DFT results

Within r2SCAN meta-GGA, a Ga atom (bonded to 4 O; 3.81 Å from the defect) at interstitial H (charge -1; as a hydroxyl; nearest metals Zn at 2.3 Å, Zn at 2.5 Å, In at 2.5 Å, In at 2.8 Å and Ga at 3.0 Å) in amorphous In-Ga-Zn oxide (In:Ga:Zn = 3:1:1) (remark: such values missed their lab check; a learned potential made the glass; metals trap two of the electrons, and in HSE06 such forms are almost never as stable as charge +1; includes a lasting rearrangement of the glass) is found to have a C_Q (e²qQ/h) of ⁷¹Ga of -9.9 MHz and an EFG asymmetry parameter η of 0.51. Within TASK on r2SCAN geometries, Ge:Sn (Fd-3m, [Sn] = 2.0×10²⁰ cm⁻³, 0.463% of Ge sites) (periodic neutral impurities, r2SCAN lattice of the undoped host, spin-orbit coupling neglected, conduction band minimum taken at the L point) (remark: not checked against measurements) is found to have an energy separation of the Γ valley from the lowest conduction band minimum in the undoped crystal of -0.077 eV, a doping-induced shift of the Γ valley relative to the conduction band edge of 0.002 eV, an Ec(0.81 ΓX) − E_CBM in the undoped host of 0.439 eV and a shift in CB valley position relative to EC after doping, at 0.81 of the distance from the zone center to X of -0.007 eV. shandite Rh3Tl2S2 (at the r2SCAN equilibrium geometry) was studied in HSE06 hybrid DFT, where its resistivity–mean free path product for transport along a, constant-λ approximation equals 20.1 ×10⁻¹⁶ Ω m², its ρ₀λ product along c (constant mean free path approximation) equals 18.8 ×10⁻¹⁶ Ω m² and its ρ×λ figure of merit (constant mean free path, from the isotropic average of the conductivity tensor) equals 19.6 ×10⁻¹⁶ Ω m². Within RPBE//rev-vdW-DF2, the reaction Ti(CH3)2(Cp)* → Ti(CH3)(Cp)* + CH3* on N/Ti-terminated TiN(100) (remark: this method puts whole depositions too far uphill) is found to have a ΔEr (each adsorbed species calculated separately) of 0.40 eV. Within ωB97M-V//r2SCAN+rVV10, bis(ethylcyclopentadienyl)ruthenium adsorbed on a full inhibitor layer of butanethiol (bound by BuSH + OH* → C4H9S* + H2O; 3.3 per nm²), less one molecule per cell, on amorphous HfO2 surface bearing 6.7 OH groups per nm² (surface cell area 1.19 nm²) (remark: not checked against measurements; one patch of a glass that a learned potential made) is found to have a molecular E_ads, negative for exothermic adsorption of -1.19 eV. Within TASK, interstitial hydrogen near the interface between HfO2 and Si(001) (3.7 Å into the Si from interface 1, the upper (001) face of Si against HfO2, bonded to 2 Si at charge +1, bonded to 1 Si at charge -1) (remark: one site in one model; its depth differs with its charge; the same calculation in HSE06 missed its lab check) is found to have a defect effective U parameter centered on charge state 0 of 0.08 eV. An In atom (neighbours O at 2.10, 2.14, 2.19 and 2.37 Å; nearest metal In at 3.06 Å; 2.04 Å from the defect) with the most spin in its sphere at an O vacancy (charge +1; the missing O was bonded to 3 In; nearest metals In at 2.0 Å, In at 2.3 Å, In at 2.4 Å, Ga at 3.3 Å and Ga at 3.7 Å) in low-density a-InGaZnO4 (ρ = 4.75 g/cm³) was studied in r2SCAN meta-GGA (remark: a learned potential made the glass; this form is never the stable one in HSE06), where its s-orbital spin population in the atom's PAW sphere equals 0.123 electrons, its p-projected spin density integrated over the atomic PAW sphere equals 0.059 electrons and its local d spin magnetization in the PAW sphere equals 0.006 electrons. Within r2SCAN-D4/SMD//B3LYP-D4, cleavage of the Si–O bond of Si(CH3)(OH)2–OSiH3, a molecular model of a low-κ organosilicate dielectric, by HF together with H3PO4 in water (extra explicit H2O: 3, etchant: 1 mol/L, preassociated, mechanism: associative) (remark: this method missed its lab check) is found to have an activation free energy at 25 °C (largest rise from the reactants or any earlier minimum) of 56.9 kJ/mol and a lg(k/s⁻¹) per bond from Eyring theory at 25 °C and c(preassociated etchant) = 1 mol/L of 2.8. interstitial F in the subsurface of Si-terminated Mo3Si(110) (most stable subsurface site within 2.15 Å of the surface, 1.5 F per nm²) was studied in rev-vdW-DF2, where its height of F relative to the top atomic plane of the clean surface equals -2.82 angstrom, its nearest-neighbor F–Si distance equals 1.85 angstrom, its nearest-neighbor F–Mo distance equals 2.14 angstrom and its partial charge on F from Bader analysis equals -0.93 e. Within r2SCAN+rVV10 on rescaled rev-vdW-DF2 geometries, S-substituted Al3Sc(111) (one Al replaced in the terminating Al/Sc plane) (remark: the same calculation in rev-vdW-DF2 missed its lab check on pure metals; metastable, as the impurity lies lower away from the site) is found to have an energy to replace one aluminum atom with sulfur, using gaseous H2S minus H2 as the source and solid aluminum as the sink of -1.10 eV and an E_seg (vs. equivalent site 4.9 Å deep, negative when this site is preferred) of -1.41 eV. Within r2SCAN+rVV10, H adsorbed on clean Mo(110), coverage 10.7 nm⁻² (0.84 nm² supercell) (remark: this method missed its lab check on level shifts) is found to have a work function (WF) of 4.68 eV and a modification-induced work function change, ΔΦ of 0.02 eV. Vacancy-mediated Ag diffusion on the Ru sublattice in Ru (path: the lowest for long-range travel) was studied in r2SCAN meta-GGA, where its migration barrier Em equals 2.41 eV. An O atom (neighbours Zn at 1.88 Å (which has 3 O), Zn at 1.95 Å (4 O), Zn at 1.99 Å (4 O), Zn at 2.00 Å (4 O); 3.8 Å from the defect) at an O vacancy holding one H (charge -1; as H on metal; the missing O was bonded to 3 In and 1 Zn; nearest metals In at 1.7 Å, Zn at 2.0 Å, Zn at 2.2 Å, Zn at 2.7 Å and Zn at 3.0 Å) in a-InZnO (In:Zn = 1:3) was studied in r2SCAN ΔSCF (remark: not checked against measurements; a learned potential made the glass; it may ionize in a larger cell; metals trap two of the electrons, and in HSE06 such forms are almost never as stable as charge +1; without the cell's charged background, about 0.2 eV higher per unit of positive charge), where its O 1s XPS binding energy shift vs. the mean over O atoms in the defect-free film equals 0.75 eV. a single Ag adatom on free-standing pristine monolayer h-BN under 2% biaxial tensile strain was studied in RPBE on r2SCAN+rVV10 geometries (remark: not checked against measurements), where its permeation barrier across the sheet, referenced to the landing site equals 8.77 eV. the gas-phase reaction SnH3Et → SnH2 + C2H6 was studied in CCSD(T)//PBE0-D3(BJ) (remark: not checked against measurements), where its ΔrH(298 K) equals 49.3 kJ/mol. Within rev-vdW-DF2, EtSH adsorbed on bare β-Mo2N(001) (associative (non-dissociative) adsorption at 0.69 nm⁻²) (remark: the surface is metastable, as it has a lower form; at best metastable, as a reacted form is lower in r2SCAN+rVV10) is found to have a d_min(S_ads-Mo_surf) of 2.52 angstrom. O on C's site next to interstitial F in 4H-SiC (space group P63mc) (in its lowest form at each charge) was studied in DD-r2SCAN (remark: not checked against measurements), where its relaxation volume of the defect with charge +1, electron chemical potential at the VBM equals 9.4 Å³, its Ω_rel for q = +1 with EF at the conduction-band minimum equals 9.9 Å³, its sensitivity of the defect formation energy to biaxial tensile strain in the (001) plane, charge state +1, electron chemical potential at the VBM equals -268 meV/%, its strain derivative of the defect formation energy for uniaxial stress along [100] (tensile strain positive), charge state +1, EF at the VBM, minimum over defect orientations equals -158 meV/% and its max. dE_f/dε over orientations (uniaxial stress ∥ [100], tensile ε > 0, q = +1, EF = E_VBM) equals -5 meV/%. The vacancy-B pair (v_Si–B_Ge) in zinc-blende Si0.5Ge0.5 (an ordered alloy, charge -1, spin 1, about C3v symmetry, nucleus: Ge with 3 Si at 2.42 Å, with the most spin, mean of 3 alike) was studied in PBEsol on HSE06 geometries (remark: the ground state is unsure; the isotropic part lacks core polarization), where its ⁷³Ge Fermi contact hyperfine interaction equals -87.2 MHz and its ⁷³Ge anisotropic hf coupling A_aniso (A∥ = A_iso + 2A_aniso) equals -4.93 MHz. the gas-phase dissociative electron attachment e⁻ + BMe2(NSi2H6) → BMe2 + NSi2H6⁻ was studied in ωB97M-V//ωB97X-D3(BJ) (remark: not checked against measurements), where its minimum energy thermochemically required for the reaction at 0 K equals 2.85 eV. Within scalar-relativistic r2SCAN, a single gas-phase pair of neutral Li and Al atoms (lowest-energy spin-unrestricted solution found) is found to have a ⟨S^2⟩ at 1.2 Å separation of 2.09, a ⟨S^2⟩ at 1.3 Å separation of 2.09, a ⟨S^2⟩ at 1.4 Å separation of 2.08, a ⟨S^2⟩ at 1.5 Å separation of 2.07, a ⟨S^2⟩ at 1.6 Å separation of 2.06 and a ⟨S^2⟩ at 1.8 Å separation of 2.04. Within ωB97X-D3(BJ), the transition state of the gas-phase reaction HfCpCl3 + Si(NH2)4 → Hf(NH2)CpCl2 + SiCl(NH2)3 (singlet path; second reactant: a molecular model of an amino group; surface modeled: silicon nitride) (remark: another of the model's groups binds in the highest saddle, which may lie too low) is found to have an absolute frequency of the imaginary mode of 73 cm⁻¹, a Hf–N distance for the extra bond between the two reactants of 2.33 angstrom, a Hf-N Mayer bond order (extra bond between the reactants) of 0.52 and a Hirshfeld charge of the first reactant fragment of -0.33 e. an interstitial N2 molecule in amorphous In-Ga-Zn oxide (In:Ga:Zn = 1:2:1) (at a site beside a void where it rests at charge 0 as an N2 molecule, with N bonded to In at 2.53 Å, and N bonded to In at 2.50 Å, Fermi level at the conduction band minimum, against N2 gas) was studied in HSE06 (relaxed in HSE06) (remark: a learned potential made the glass; not checked against measurements; without dispersion; one site in one model), where its ΔEf (charge 0) equals 0.96 eV. The reaction Ge2H5* → GeH* + GeH4(g) (elimination from an adsorbed fragment; the group's GeH3 leaves with one of its own H atoms) at two bonded surface atoms (Si-Ge2H5 and Si-H) on otherwise H-covered Si(110) (1.25 nm² cell) was studied in r2SCAN+rVV10 (remark: not checked against measurements), where its E_act equals 1.55 eV, its reverse barrier height with respect to the products in their adsorbed state equals 0.16 eV and its Ea,overall incl. desorption (largest energy increase from any state to a later one) equals 1.69 eV. Within B2GP-PLYP-D3(BJ)//ωB97X-D3(BJ), the electron-induced cleavage of a free Co(CO)(NO)(PH3) molecule into neutral Co(CO)(NO), the PH3⁺ fragment ion and 2 outgoing electrons (remark: not checked against measurements) is found to have a minimum energy thermochemically required for the reaction at 0 K of 10.95 eV.